{"compound": "bare Mo(110) versus α-cristobalite SiO2(101) with 4.9 single silanols per nm²", "system": "initial uptake of MoCl5 after the inhibitor aniline (100 Pa; a full layer wherever it stays), precursor at 10 Pa", "method": "transition-state theory on rev-vdW-DF2//r2SCAN+rVV10 (no better than guessing on published processes)", "remark": "this method missed its lab check on sticking probabilities; first steps on ideal surfaces, not a film's selectivity; this approach missed its lab check on selectivity; uptake on hydroxylated cristobalite may be too high", "log10 of the uptake rate on Mo(110) over that on hydroxylated cristobalite (400 °C)": -3.2, "log10 of the uptake rate on Mo(110) over that on hydroxylated cristobalite (550 °C)": -2.8}